α′-FeCo was studied in WC (remark: without LO-TO splitting), where its highest phonon wavenumber at q = 0 (without LO–TO splitting) equals 249 cm⁻¹.